First-principles data

Formula & Symmetry & System & Functional & Remark & Result \\
\hline
GdHg & Pm-3m & (110) surface, 13.1 Å film & HSE06 & doubtful: it includes the strain energy of another functional's geometry & surface energy 0.90 J/m² \\
CaCoO & P4$_2$/mmc & - & optB88-vdW & - & density of states within about 0.4 eV of the Fermi level 0.514 states/eV per atom; spin polarisation near the Fermi level -83.26 %; largest spin moment on one atom 1.029 μB \\
C49-titanium disilicide & - & - & optB86b-vdW & - & density of states within about 0.4 eV of the Fermi level 0.292 states/eV per atom \\
Ca$_2$Pd$_2$Bi (100) & P4/mbm & 7.8 Å film & v2-sregTM & - & work function 3.00 eV \\
AgAlTe2 & I-42d & P substituting for Ag, 1 in 8 & r2SCAN+rVV10 & doubtful: it includes the strain energy of another functional's geometry & substitution energy 2.40 eV \\
Sr$_2$ZrS$_2$Te$_2$ & I4/mmm & - & PBEsol & - & volume 28.7 Å³ per atom \\
Ta$_2$Mo$_2$CN$_3$ & P3m1 & W replacing Mo (W$_{\mathrm{Mo}}$) (next to 3 C and 3 N), 25% W & r²SCAN & - & density of states within about 0.4 eV of the Fermi level 0.311 states/eV per atom \\
Ru4Ni & Immm & (001) surface, 13.1 Å film & r²SCAN & - & computed band gap 0.00 eV \\
CdZn$_4$S$_2$Se$_3$ & Imm2 & - & r²SCAN & - & computed smallest direct gap 1.733 eV \\
In$_2$SeS & Pmn2$_1$ & 2D slab, 2 layers & r2SCAN+D3(BJ)-ATM+SOC & - & electron affinity 4.44 eV \\
K$_8$BC$_7$ & P2 & far pair & r2SCAN+rVV10 & doubtful & computed widest gap near the Fermi level 1.550 eV \\
KTlTe$_5$ & Cm & Pb replacing Tl (Pb$_{\mathrm{Tl}}$), 1 in 4 & r²SCAN & - & lattice constant a 11.19 Å; lattice constant b 9.007 Å; lattice constant c 5.635 Å; mean distance from the doped site to its 9 nearest neighbours 3.723 Å; change in volume per atom -1.005 % \\